First-principles data

At the PBEsol level, an isolated sheet of Tl$_{2}$AlGaSe$_{2}$Te$_{2}$ (remark: doubtful) shows an ionisation energy of 5.5 eV.
According to PBE+D3, In2SeS (space group P-6m2) (remark: doubtful: it includes the strain energy of another functional's geometry) has a formation energy from the elements of -0.6 eV atom⁻¹.
According to TPSS, Zr$_{4}$SSe$_{7}$ (space group #6) has a calculated E$_{g}$ of 0.4 eV.
At the LDA level, PtCoNi$_{2}$Si$_{4}$ (space group #6) (remark: doubtful: it includes the strain energy of another functional's geometry) shows a formation energy from the elements of -0.7 eV atom⁻¹.
At the r2SCAN level, rhombohedral Bi (space group R-3m) (+3% uniaxial strain along [1-100], other dimensions held) (remark: doubtful) shows a D(E) averaged from about 0.2 eV below to about 0.2 eV above E$_{F}$ of 0.059 states/eV per atom.
According to r2SCAN, Li2FeNiF6 (space group P-1) has a magnetization M of 0.2 μ_B/atom.
At the MS2 level, Zr$_{2}$NS (space group #123) shows a D(E) averaged from about 0.2 eV below to about 0.2 eV above E$_{F}$ of 0.523 states/eV per atom and a mean magnitude of the group velocity on the Fermi surface of 7.961 10⁵ m/s.
At the PBE level, BaPd$_{2}$SbBi (space group #25) (+1.2% biaxial strain in the (001) plane) shows a D(E) averaged from about 0.2 eV below to about 0.2 eV above E$_{F}$ of 0.562 states/eV per atom, an energy difference ΔE with respect to the unstrained lattice of 1.961 meV/atom and an avg. in-plane stress (+ = tension) of 0.928 GPa.
According to MEAM (force field), CoNi$_{3}$ (space group #65) (+2% biaxial strain in the (001) plane) has an energy difference ΔE with respect to the unstrained lattice of 9.926 meV/atom and an avg. in-plane stress (+ = tension) of 7.066 GPa.
At the PW91 level, wurtzite SiGe (space group #186) (-1% uniaxial strain along [1-100]) shows a softest optical mode frequency at q = 0 (negative if unstable) of 69.59 1/cm.
Measurements on ZrF4 (β, monoclinic, C2/c) find a formation enthalpy of -456.8 kcal/mol (single crystal, 298.15 K). At the SevenNet-0+D3(BJ) (machine-learned potential) level, zirconium(IV) fluoride (space group #68) shows a formation energy from the elements of -3.6 eV atom⁻¹.
At the PBE level, GaAlN2 (space group P3m1) (-1.5% uniaxial strain along [0001]) shows a cell volume per atom of 11 Å3/atom.